Task: estimate the SevenNet-l3i5 (machine-learned potential) result for KGeF2Cl (P2_1/m, no. 11).
Answer: lowest zone-center optical phonon frequency (negative if imaginary) 37.24 cm-1

Task: estimate the PBEsol result for BiCdCsBr6 (P312, no. 149).
Answer: lowest zone-center optical phonon frequency (negative if imaginary) 21.94 cm-1

Task: estimate the MACE-MPA-0 (machine-learned potential) result for AlCuRhHf (F-43m, no. 216).
Answer: lowest zone-center optical phonon frequency (negative if imaginary) 104.5 cm-1

Q: What does SevenNet-l3i5 (machine-learned potential) give for V5Cr3 (P4/mmm)?
A: The lowest zone-center optical phonon frequency (negative if imaginary) is 83.72 cm-1.

Task: estimate the PBEsol result for HfLi2Na2O4 (C2/m, no. 12).
Answer: lowest zone-center optical phonon frequency (negative if imaginary) 140.3 cm-1, average high-frequency dielectric constant 3.223 and n_avg (long-wavelength limit, mean over directions) 1.795

Task: estimate the rVV10 result for NiFeSe4 (C2/m, no. 12).
Answer: lowest zone-center optical phonon frequency (negative if imaginary) 83.96 cm-1

Q: What does PBEsol give for MoBaF6 (R-3, no. 148)?
A: The lowest zone-center optical phonon frequency (negative if imaginary) is 19.96 cm-1.

Task: estimate the PBEsol result for LaYInGa (F-43m).
Answer: lowest zone-center optical phonon frequency (negative if imaginary) 121.8 cm-1

Q: What does PBEsol give for Zn6Ca5Sr (Cmmm, no. 65)?
A: The lowest zone-center optical phonon frequency (negative if imaginary) is 43.38 cm-1.

Q: What does PET-MAD-S 1.6 (machine-learned potential) give for CdRb2FCl3 (Immm, no. 71)?
A: The lowest zone-center optical phonon frequency (negative if imaginary) is 19.66 cm-1.

Q: What does PBEsol give for GaFeMnV (F-43m, no. 216)?
A: The lowest zone-center optical phonon frequency (negative if imaginary) is 209.9 cm-1.

Q: What does PBEsol give for Sn4CdTe5 (I4/m, no. 87)?
A: The lowest zone-center optical phonon frequency (negative if imaginary) is 17.13 cm-1.

Task: estimate the SevenNet-0 (machine-learned potential) result for GaCu2AgS4 (Pmn2_1, no. 31).
Answer: lowest zone-center optical phonon frequency (negative if imaginary) 40.65 cm-1

Task: estimate the PBEsol result for PdLaSi (P6_3/mmc, no. 194).
Answer: lowest zone-center optical phonon frequency (negative if imaginary) 69.21 cm-1

Q: What does PET-OMat-S (machine-learned potential) give for In3NiPd (P-3m1, no. 164)?
A: The lowest zone-center optical phonon frequency (negative if imaginary) is 54.48 cm-1.

Q: What does PBEsol give for Au2Cs3Br (P4/mmm, no. 123)?
A: The lowest zone-center optical phonon frequency (negative if imaginary) is 29.31 cm-1, the average high-frequency dielectric constant is 4.694, the n_avg (long-wavelength limit, mean over directions) is 2.167 and the extraordinary minus ordinary refractive index is -0.063.